Simulation summary

At the r2SCAN level, Lu3ZrAs4 (space group Cmmm) (remark: without LO-TO splitting) shows an ω_max(Γ) of 214 cm-1.
According to MACE-MPA-0 (machine-learned potential), GeSb₂S₄ (space group I-4m2, #119) (remark: without LO-TO splitting) has an ω_max(Γ) of 225 cm-1.